Computed values

| compound | case | theory | remark | isotropic ²⁷Al HFCC [MHz] | axial part b of the aluminum-27 hyperfine interaction (A∥ = A$_{iso}$ + 2b) [MHz] |
|---|---|---|---|---|---|
| corundum (Al$_{2}$O$_{3}$) | defect pair of a nitrogen substitutional on oxygen and a chlorine substitutional on oxygen, charge +1, spin 1/2, about C1 symmetry, nucleus: Al with 5 O at 1.87 to 1.99 Å and 1 N at 1.93 Å, 1.93 Å from the atom with the most spin | r2SCAN on HSE06 geometries | the isotropic part lacks core polarization | -20.6 | 1.06 |
| AlN | defect pair of a nitrogen self-interstitial and a nitrogen self-interstitial, charge -1, spin 1/2, about C1 symmetry, nucleus: Al with 5 N at 1.93 to 2.04 Å, 2.04 Å from the atom with the most spin | PBEsol on HSE06 geometries | the isotropic part lacks core polarization | 0.58 | 3.53 |